C6Hf5Sc, (010)-cut slab, film thickness ~10 Å, {110}-oriented with respect to the parent cubic axes, Zr in place of the outermost Hf; GGA-PBEsol; nearest-neighbor distance averaged over all atoms 2.225 angstrom; thickness between the outermost atoms 8.031 angstrom; d_NN between a substituted site and the rest of the film 2.179 angstrom
C14 Laves phase ScTc2 (P63/mmc), (10-10) surface, 4.5 Å film; r²SCAN; nearest-neighbor distance averaged over all atoms 2.550 angstrom; height difference between the highest and lowest nuclei in the film 2.941 angstrom; shortest interatomic contact 2.217 angstrom
CrIr2Zn (110) (P4/mmm, no. 123), film thickness 7.7 Å; GGA-PBEsol; nearest-neighbor distance averaged over all atoms 2.491 angstrom; height difference between the highest and lowest nuclei in the film 6.210 angstrom; shortest interatomic contact 2.379 angstrom
Al5Cu2Ni3 (100) (Cmmm, no. 65), film thickness 6.1 Å; r²SCAN; nearest-neighbor distance averaged over all atoms 2.459 angstrom; height difference between the highest and lowest nuclei in the film 4.340 angstrom; shortest interatomic contact 2.398 angstrom
GeMg2O8Si2 (001) (C2/m, no. 12), film thickness 22.9 Å; r²SCAN; nearest-neighbor distance averaged over all atoms 1.709 angstrom; height difference between the highest and lowest nuclei in the film 22.09 angstrom; shortest interatomic contact 1.562 angstrom
Ag5Pt7 (100) (P2/m, no. 10), film thickness 11.9 Å; r²SCAN; nearest-neighbor distance averaged over all atoms 2.747 angstrom; height difference between the highest and lowest nuclei in the film 10.39 angstrom; shortest interatomic contact 2.670 angstrom
FePdRh (110) (P4/nmm, no. 129), film thickness 5.7 Å; GGA-PBEsol; nearest-neighbor distance averaged over all atoms 2.520 angstrom; height difference between the highest and lowest nuclei in the film 3.922 angstrom; shortest interatomic contact 2.457 angstrom
Cl6InNiRb (11-20) (P312, no. 149), film thickness 9.5 Å; HSE; nearest-neighbor distance averaged over all atoms 2.471 angstrom; height difference between the highest and lowest nuclei in the film 9.492 angstrom; shortest interatomic contact 2.224 angstrom